Simulation summary

Formula  Symmetry  Case  Functional  Result  lab value
α-zinc phosphide  P42/nmc  -  DFT-PBEsol  lattice constant a 7.989 Å; lattice constant c 11.22 Å; density 4.786 g/cm³; mean distance to the nearest neighbour 2.343 Å; shortest distance from Zn to its first shell of neighbours 2.316 Å; longest distance from Zn to its first shell of neighbours 2.556 Å  a = 8.113, c = 11.47 Å (tetragonal, Zn3P2 type (D5_9), single crystal, single-crystal X-ray diffraction), density 4.54 g/cm³ (tetragonal, calculated from unit cell)
In4Te  P-421c  -  DFT-PBEsol  lattice constant a 6.664 Å; lattice constant c 6.149 Å; density 7.138 g/cm³; mean distance to the nearest neighbour 3.010 Å  -
Si5P6O25  R-3  +1.2% biaxial strain in the (0001) plane  DFT-PBE  lattice constant a 8.077 Å; lattice constant c 24.20 Å; density 2.647 g/cm³; mean distance to the nearest neighbour 1.566 Å; shortest distance from Si to its first shell of neighbours 1.607 Å; longest distance from Si to its first shell of neighbours 1.805 Å  -
SnGeSi2O8  Immm  -  DFT-PBEsol  lattice constant a 5.751 Å; lattice constant b 6.153 Å; lattice constant c 6.313 Å; density 5.583 g/cm³; mean distance to the nearest neighbour 1.826 Å; shortest distance from Si to its first shell of neighbours 1.785 Å  -